hybrid DFT (HSE06) predicts that Cd2SrWO6 [C2/m] has an incompressibility of 117 GPa.

hybrid DFT (HSE06) predicts that MoO2Br2 (molybdenum dibromide dioxide) [Cc, monoclinic] has a theoretical smallest valence-to-conduction band gap at the same k-point of 2.125 eV.

DFT (PBEsol) gives SrAg2PbCl6 [R-3, rhombohedral] (-1.5% uniaxial strain along [1-100]) (remark: without LO-TO splitting) a highest optical phonon frequency at Γ of 228 cm^-1.

DFT (r2SCAN) predicts that PdB3 [P-6m2, hexagonal] has a ρ(300 K) of 18.9 uOhm cm.